First-principles data

| Formula | System | Method | Remark | Electric quadrupole coupling constant C_Q of the O-17 nucleus [MHz] |
|---|---|---|---|---|
| a-InGaZnO4 | O atom (bonded to 3 In and 1 Ga; 3.21 Å from the defect) at interstitial H (charge -1; as H on metal; nearest metals Zn at 1.7 Å, In at 1.9 Å, Zn at 2.6 Å, Zn at 3.4 Å and Ga at 3.4 Å) | LAK on r2SCAN geometries | such values missed their lab check; a learned potential made the glass; usually not the lowest form at this charge | -1.35 |